{"formula": "SiO2 on (001)-oriented Si with 1.5% compressive biaxial strain applied", "case": "interstitial O (charge 0; 0.1 Å into the Si from the interface; nearest its centre are O at 0.0 Å, Si at 1.6 Å and Si at 1.6 Å) in a stack", "xc": "PBEsol on HSE06 geometries", "remark": "atoms' shifts narrowly missed their lab check; one small model of the interface", "initial-state Si 2p binding-energy shift caused by the defect (one atom 1.6 Å from the defect's centre, the lower in value of 2 sorts there) [eV]": 0.35, "initial-state Si 2p binding-energy shift caused by the defect (one atom 1.6 Å from the defect's centre, the higher in value of 2 sorts there) [eV]": 0.62, "initial-state O 1s binding-energy shift caused by the defect (one atom 2.6 Å from the defect's centre) [eV]": -0.01, "initial-state O 1s binding-energy shift caused by the defect (mean over 2 atoms 2.7 Å from the defect's centre) [eV]": 0.11, "initial-state Si 2p binding-energy shift caused by the defect (one atom 3.2 Å from the defect's centre) [eV]": -0.22, "initial-state O 1s binding-energy shift caused by the defect (one atom 3.3 Å from the defect's centre) [eV]": 0.00}